Computed values

HSE06 predicts that CaMgAu2 (space group #123) (under +1.2% shear between [100] and [001]) has a theoretical band gap of 0.0 eV. HSE06 predicts that CsAlSeS (space group #40) has a theoretical band gap of 3.9 eV.